Computed values

Formula & Case & Method & Result \\
\hline
first intermediate of Si–Ge bond scission in SiH2(OH)-Ge(GeH3)3 (SiGe cluster model) by HF in water & 3 further explicit waters, etchant at 1 mol/L, associative path; at this point: adduct & ωB97M-V/SMD//B3LYP-D4 & Si-Ge Wiberg bond order (bond to the leaving group) 0.88; intrinsic atomic orbital charge on the central Si 0.98 e; intrinsic atomic orbital charge on the leaving Ge -0.19 e; Si-F Wiberg bond order (new bond) 0.36 \\
TS2 structure for aqueous-phase Si–Ge scission of Si(GeH3)F2-GeH3 (a molecular model of SiGe) by the OH⁻ anion & 3 further explicit waters, etchant at 1 mol/L, associative path; at this point: Si-Ge breaks & ωB97M-V/SMD//B3LYP-D4 & Si-Ge Wiberg bond order (bond to the leaving group) 0.22; intrinsic atomic orbital charge on the central Si 1.57 e; intrinsic atomic orbital charge on the leaving Ge -0.33 e \\
intermediate in the aqueous oxidation of the Si-Ge bond of Si(GeH3)F2-GeH3 (a cluster model of SiGe) by H2O2 & 3 further explicit waters, etchant at 1 mol/L, multistep oxidation; at this point: adduct & ωB97M-V/SMD//B3LYP-D4 & Si-Ge Wiberg bond order (bond to the leaving group) 0.88; intrinsic atomic orbital charge on the central Si 1.24 e; intrinsic atomic orbital charge on the leaving Ge 0.14 e; Si-O Wiberg bond order (new bond) 0.48 \\
first intermediate in the aqueous cleavage of the Si-Ge bond of SiH(GeH3)F-GeH3 (a cluster model of SiGe) by F⁻ & 3 further explicit waters, etchant at 1 mol/L, associative path; at this point: adduct & ωB97M-V/SMD//B3LYP-D4 & Si-Ge Wiberg bond order (bond to the leaving group) 0.94; intrinsic atomic orbital charge on the central Si 0.88 e; intrinsic atomic orbital charge on the leaving Ge 0.17 e \\
the first transition state in the aqueous cleavage of the Si-Ge bond of Si(GeH3)2(OH)-GeH3 (a cluster model of SiGe) by HF2⁻ & 3 further explicit waters, etchant at 1 mol/L, associative path; at this point: Si-F forms and 2 H transfers & ωB97M-V/SMD//B3LYP-D4 & Si-Ge Wiberg bond order (bond to the leaving group) 0.85; intrinsic atomic orbital charge on the central Si 0.76 e; intrinsic atomic orbital charge on the leaving Ge 0.08 e; Si-F Wiberg bond order (forming bond) 0.19 \\
first intermediate in the aqueous oxidation of the Si-Ge bond of Si(SiH3)2(OH)-GeH3 (a cluster model of SiGe) by H2O2 & 3 further explicit waters, etchant at 1 mol/L, multistep oxidation; at this point: adduct & ωB97M-V/SMD//B3LYP-D4 & Si-Ge Wiberg bond order (bond to the leaving group) 0.72; intrinsic atomic orbital charge on the central Si 0.73 e; intrinsic atomic orbital charge on the leaving Ge -0.02 e \\
first intermediate in the aqueous cleavage of the Si-Ge bond of Si(GeH3)(OH)2-GeH3 (a cluster model of SiGe) by F⁻ with NH4⁺ & 3 further explicit waters, etchant at 1 mol/L, its parts already together, associative path; at this point: adduct & ωB97M-V/SMD//B3LYP-D4 & Si-Ge Wiberg bond order (bond to the leaving group) 0.77; intrinsic atomic orbital charge on the central Si 1.28 e; intrinsic atomic orbital charge on the leaving Ge 0.03 e; Si-F Wiberg bond order (new bond) 0.40 \\
TS1 for Si–Ge bond cleavage in SiH2(GeH3)-GeH3 (SiGe cluster model) by aqueous HF2⁻ & 3 further explicit waters, etchant at 1 mol/L, associative path; at this point: Si-F forms & ωB97M-V/SMD//B3LYP-D4 & Si-Ge Wiberg bond order (bond to the leaving group) 0.85; intrinsic atomic orbital charge on the central Si 0.50 e; intrinsic atomic orbital charge on the leaving Ge 0.07 e; Si-F Wiberg bond order (forming bond) 0.21 \\
the second intermediate in the aqueous cleavage of the Si-Ge bond of SiH2(GeH3)-GeH3 (a cluster model of SiGe) by HF & 3 further explicit waters, etchant at 1 mol/L, associative path; at this point: with the bond broken and a new group on the center & ωB97M-V/SMD//B3LYP-D4 & Si-Ge Wiberg bond order (bond to the leaving group) 0.04; intrinsic atomic orbital charge on the central Si 0.91 e; intrinsic atomic orbital charge on the leaving Ge -0.27 e; Si-F Wiberg bond order (new bond) 0.57 \\
second transition state in the aqueous cleavage of the Si-Ge bond of Si(OSiH3)2(GeH3)-GeH3 (a cluster model of SiGe under its native oxide) by HF & 3 further explicit waters, etchant at 1 mol/L, associative path; at this point: Si-Ge breaks & ωB97M-V/SMD//B3LYP-D4 & Si-Ge Wiberg bond order (bond to the leaving group) 0.52; intrinsic atomic orbital charge on the central Si 1.40 e; intrinsic atomic orbital charge on the leaving Ge -0.16 e \\
second intermediate in the aqueous cleavage of the Si-Ge bond of SiH3-GeH3 (a cluster model of SiGe) by F⁻ & 3 further explicit waters, etchant at 1 mol/L, associative path; at this point: with the bond broken and a new group on the center & ωB97M-V/SMD//B3LYP-D4 & Si-Ge Wiberg bond order (bond to the leaving group) 0.07; intrinsic atomic orbital charge on the central Si 1.01 e; intrinsic atomic orbital charge on the leaving Ge -0.33 e; Si-F Wiberg bond order (new bond) 0.54 \\